Compound; Case; Theory; Mean C-C anchoring bond length, pre-kick [Å]; d(C-H) within the group, prior to the kick [Å]; net Bader (AIM) charge on the group in the pre-recoil state [e]
diamond(100)-(2×1), with one H on each dimer atom; recoil ejection of CH from the surface, whole CH group kicked along the outward surface normal, 3 C–C bonds to the surface, group's C atom 1.01 Å below the topmost atom, 1.01 nm² cell, 0 K; DFT (r2SCAN); 1.57; 1.10; 0.00